Meep, on r²SCAN gives TaSn2 intermetallic (Fddd) a wire grid polarizer contrast ratio at 193 nm of 17.9 dB and a 193 nm transmittance as a wire-grid polarizer of 38 %.

r²SCAN+rVV10 predicts that ordered MgTe0.75S0.25 (Pmm2) has a max. principal κ_L (300 K, BTE, r2SCAN) of 9.53 W/(m·K).

r²SCAN+rVV10 gives the sodium magnesium tin sulfide Na2MgSnS4 (C2) a B_0 of 23 GPa.

DFT-PBEsol predicts that dinickel nitride (Ni2N) (P4/mmm) has a bulk resistivity at room temperature of 43.3 μΩ·cm.

Boltzmann equation in r²SCAN predicts that the titanium technetium antimonide TiTc2Sb (Fm-3m) (temperature: 300) has a mean relative phonon linewidth at 300 K (BTE, r2SCAN) of 0.36 % and an off-diagonal share of the lattice thermal conductivity at 300 K from r2SCAN Boltzmann transport of 1.12 %.

r²SCAN+rVV10 predicts that ordered GaSb0.75As0.25 (P-43m) has a max. principal κ_L (300 K, BTE, r2SCAN) of 25.83 W/(m·K).

DFT-r2SCAN gives the (331) surface of Rh2CoAl intermetallic (Fm-3m) a surface energy per unit area of 2.31 J m-2.

DFT-r2SCAN gives the calcium rhodium arsenide CaRh5As2 (Immm) a V/N of 16.3 Å3/atom.